Computed values

Task: estimate the transition-state theory on RPBE//r²SCAN+rVV10 result for the etch step (*NH)(*O)2SiF + HF(g) + NH3(g) → (*NH)(*O)SiF2 + *OH + NH3(g) (HF breaking the Si-O back bond, with NH3 as the proton's relay; NH in place of one of the site's O neighbours) on α-cristobalite SiO2(101) with 4.9 single silanols per nm² (1.63 nm² cell) (remark: r2SCAN+rVV10 missed its lab check on barriers; a barrierless path may exist; a proton is already shared or passed in the adsorbed state; the products lie above the transition state; the saddle may be that of another motion).
Answer: log10(k/s⁻¹) for barrier crossing from the adsorbed state at 25 °C -6.8, log10(k/s⁻¹) for barrier crossing from the adsorbed state at 250 °C 1.9 and log10(k/s⁻¹) for barrier crossing from the adsorbed state at 600 °C 6.7

Task: estimate the transition-state theory on HSE06-D3(BJ)//r²SCAN+rVV10 with a CCSD(T) cluster correction result for the etch step (*N)SiF3 + HF(g) + H2O(g) → *NH + H2O(g) + SiF4(g) (HF breaking the last Si-N back bond, with H2O as the proton's relay; once the site has reacted with 2 HF; the site also has a dative bond to *NH2) on amorphous Si3N4 with NH2 and NH surface densities of 4.3 and 4.3 nm⁻² (silicon atom with starting bonds of 1.61, 1.61 and 1.63 Å to fluorine and 1.72 and 2.15 Å to nitrogen, losing the 1.72 Å bond, 1.16 nm² simulation cell) (remark: r2SCAN+rVV10 missed its lab check on barriers; a higher saddle may lie on the way; its edge-sharing tetrahedra may be unusually reactive; one patch of a glass that a learned potential made; one site of one small amorphous model; the surface is metastable, as it has a lower form).
Answer: log10(k/s⁻¹) for barrier crossing from the adsorbed state at 25 °C -18.0, log10(k/s⁻¹) for barrier crossing from the adsorbed state at 250 °C -5.5 and log10(k/s⁻¹) for barrier crossing from the adsorbed state at 600 °C 1.1